Q: What does DD-PBE0 on HSE06 geometries give for S on C's site next to a vacancy of Si in 4H-SiC in P63mc (4H polytype, charge +1, spin 3/2, on the hexagonal site of Si and the quasi-cubic site of C, about Cs symmetry, nucleus: Si with 4 C at 1.84 to 1.89 Å, 1.84 Å from the atom with the most spin, mean of 4 alike) (remark: a state with opposed spins is lower; the ground state is unsure)?
A: The site spin magnetisation (Voronoi-cell integration) is 0.011 electrons.

Q: What does PBEsol on HSE06 geometries give for the Ba_Hf–W_Hf center in monoclinic hafnium dioxide (charge -2, spin 1, about C1 symmetry, nucleus: Hf with 7 O at 2.05 to 2.25 Å, 3.46 Å from the atom with the most spin)?
A: The site spin magnetisation (Voronoi-cell integration) is 0.007 electrons.

Task: estimate the DD-PBE0 on HSE06 geometries result for the Au_Si–Sn_Si center in diamond cubic silicon in #227 (charge 0, spin 1/2, about Cs symmetry, nucleus: Si with 4 Si at 2.35 to 2.37 Å, 2.36 Å from the atom with the most spin, mean of 2 alike).
Answer: site spin magnetisation (Voronoi-cell integration) 0.037 electrons